NiAu4 (space group I4/m), (110) surface, 8.9 Å film by PBEsol → DOS near E<sub>F</sub> (about ±0.2 eV) 0.554 states/eV per atom
Fe<sub>2</sub>C (diiron carbide), film, in (010) orientation,, about 10 Å thick, with Mn for the outermost Fe by PBEsol → DOS near E<sub>F</sub> (about ±0.2 eV) 0.802 states/eV per atom, spin polarization near the Fermi level -22.38 %
TaRu<sub>5</sub>Si<sub>4</sub>, film, in (101) orientation,, about 9 Å thick (on the ordered crystal's own axes), with Co for the outermost Ru by r2SCAN → DOS near E<sub>F</sub> (about ±0.2 eV) 0.363 states/eV per atom, spin polarization near the Fermi level 4.03 %, largest atomic spin magnetic moment 1.281 Bohr magnetons
MoCr<sub>4</sub> (space group I4/m) by HSE06 → DOS near E<sub>F</sub> (about ±0.2 eV) 0.445 states/eV per atom
Ti3RhPt2 (space group P4/mmm) by r2SCAN → DOS near E<sub>F</sub> (about ±0.2 eV) 1.075 states/eV per atom
CrRh<sub>5</sub> (space group P-62m) by r2SCAN → DOS near E<sub>F</sub> (about ±0.2 eV) 1.130 states/eV per atom
YNi2Sb2, (100) film, about 9 Å thick (on the ordered crystal's own axes), with Fe for the outermost Ni by PBEsol → DOS near E<sub>F</sub> (about ±0.2 eV) 0.707 states/eV per atom, spin polarization near the Fermi level -25.33 %, largest atomic spin magnetic moment 2.389 Bohr magnetons
Rh3Cu7 (space group C2/m), (110) surface, 7.0 Å film by HSE06 → DOS near E<sub>F</sub> (about ±0.2 eV) 0.480 states/eV per atom
Co<sub>4</sub>Cu(0001) surface (space group R-3m), 10.1 Å film by LDA → DOS near E<sub>F</sub> (about ±0.2 eV) 0.643 states/eV per atom, spin polarization near the Fermi level -46.39 %, largest atomic spin magnetic moment 1.660 Bohr magnetons
MgYCu<sub>2</sub>(110) surface (space group Fm-3m), 4.6 Å film by HSE06 (remark: doubtful) → DOS near E<sub>F</sub> (about ±0.2 eV) 0.892 states/eV per atom
CaNbBi<sub>2</sub>O<sub>8</sub>(010) surface (space group Cmmm), 10.7 Å film by mTASK → DOS near E<sub>F</sub> (about ±0.2 eV) 0.142 states/eV per atom
MoPt3 (space group Pmmm) by PBEsol → DOS near E<sub>F</sub> (about ±0.2 eV) 0.718 states/eV per atom, mean magnitude of the group velocity on the Fermi surface 5.324 10⁵ m/s